At the r2SCAN ΔSCF level, an In atom (with a share of the trapped electrons; neighbours O at 2.07, 2.11, 2.20, 2.23 and 2.32 Å; nearest metal In at 2.76 Å; 2.04 Å from the defect) at an O vacancy (charge 0; the missing O was bonded to 3 In; nearest metals In at 1.8 Å, In at 2.0 Å, In at 2.6 Å, Ga at 3.4 Å and Ga at 4.0 Å) in amorphous In-Ga-Zn-O (In:Ga:Zn = 1:2:1) (remark: not checked against measurements; a learned potential made the glass; includes a lasting rearrangement of the glass) shows an indium 3d core-level binding energy minus its mean value in the film without defects of -0.93 eV. At the transition-state theory on optB88-vdW//r2SCAN+rVV10 level, the reaction Hf(NMe2)4 → C8H23HfN4* + H* (by C-H scission; Hf(NMe2)4 = tetrakis(dimethylamido)hafnium) at a full inhibitor layer of butyl(dimethylamino)dimethylsilane (bound by SiMe2(nBu)(NMe2) → SiC8H20N* + ½ H2; 2.0 per nm²) on W (110), bare (at a gas pressure of 10 Pa, in a 1.48 nm² simulation cell) (remark: not checked against measurements; an unconfirmed saddle; the inhibitors move aside, over an unknown barrier; with estimated vibrations) shows an Arrhenius activation energy referenced to the adsorbed state at 250 °C of 1.43 eV, a log10(k/s⁻¹) from the adsorbed state at 250 °C of -5.2, a log10 of the back-reaction rate constant in s⁻¹ at 250 °C of 7.3 and a log10 of the reactive sticking coefficient at 250 °C of -13.8. At the PBEsol on r2SCAN+rVV10 geometries level, perovskite SrHfO3 with 1 Al for Hf and 1 interstitial H in 8 formula units (lowest arrangement found, stress-free, space group P1, pseudocubic axes a ≤ b ≤ c) (remark: not checked against measurements) shows a mean Z*_aa(Al) of 3.53 e, a mean Al BEC along b of 3.53 e, a mean Born effective charge Z*_cc of Al of 3.55 e, a mean Z*_aa(O) of -2.69 e, a mean O BEC along b of -2.55 e and a mean Born effective charge Z*_cc of O of -2.66 e. According to transition-state theory on HSE06-D3(BJ)//r2SCAN+rVV10, the reaction MoO2Cl2 → MoO2Cl* + Cl* (dissociative adsorption) on InAs(110) clean surface (surface supercell of 1.57 nm²) (remark: r2SCAN+rVV10 missed its lab check on barriers) has a log10 of the rate coefficient in s⁻¹ for crossing the barrier out of the adsorbed state at 100 °C of 9.5, a log10 of the rate coefficient in s⁻¹ for crossing the barrier out of the adsorbed state at 200 °C of 10.2, a log10 of the rate coefficient in s⁻¹ for crossing the barrier out of the adsorbed state at 300 °C of 10.6 and a log10 of the rate coefficient in s⁻¹ for crossing the barrier out of the adsorbed state at 400 °C of 10.9. At the ωB97M-V//PBE0-D3(BJ) level, the gas-phase reaction ReCl → Re + Cl (remark: a ground state's spin is unsure) shows an enthalpy of bond dissociation at 298 K of 302.7 kJ/mol, a ΔG_rxn at 298 K and 1 bar of 276 kJ/mol, a ΔG_rxn at 500 K and 1 bar of 257 kJ/mol and a ΔG_rxn at 700 K and 1 bar of 238 kJ/mol. At the r2SCAN+rVV10//rev-vdW-DF2 level, tetragonal B2Ta3 (space group P4/mbm) (remark: not checked against measurements) shows a formation enthalpy of -0.76 eV/atom. According to r2SCAN+rVV10, the reaction O(g) → O(surface) on Cu(111) slab, initially bare, with O surface coverage of 4.6 atoms per square nanometre (cell area 0.66 nm²) (remark: this method missed its lab check) has an integral reaction energy at this coverage, averaged from zero coverage of -4.73 eV. According to rev-vdW-DF2, the reaction MoHCp2* → MoH(Cp)* + (Cp)* on Si-terminated hexagonal MoSi2(10-11) (remark: this method missed its lab check; the surface itself rearranges; a stray imaginary mode, so a lower structure may lie near; no saddle was found on the path) has a barrier along the proposed path, relative to the adsorbed reactant of 0.19 eV.